Computed values

formula  space group  system  theory  remark  surface energy [J/m2]  experiment
delta-chromium  -  (001)-oriented surface, film 10.7 angstroms in thickness  HSE06  doubtful: it includes the strain energy of another functional's geometry  4.10  Cr (Im-3m): mean surface energy = 2.3 J/m² (solid-vapor, at the melting point)
TlPS3  No. 71  (110)-oriented surface, film 10.2 angstroms in thickness  PET-OMAD-S (machine-learned potential)  -  0.06  -